We ran r2SCAN on a neutral lanthanum vacancy (V_La) in trigonal MgLaNi2Si2 (space group P-3m1) (24-atom cell) and found that its electronic density of states near the Fermi level (within about 0.4 eV) is 0.534 states/eV per atom.
We ran r2SCAN on Ga substituting for Si (site 3 of 5) in Sn6GeSi5 (space group Pm) (1 in 10) and found that its electronic density of states near the Fermi level (within about 0.4 eV) is 0.157 states/eV per atom.